First-principles data

formula; symmetry; functional; remark; energy of mixing from SiC and SiGe in the P63mc structure [meV/atom]
C1 Ge3 Si4; #156; LDA; doubtful: the cell and its end members may not have kept one structure; 331.8
Si4GeC3; P3m1; rev-vdW-DF2; doubtful: it includes the strain energy of another functional's geometry; 236.1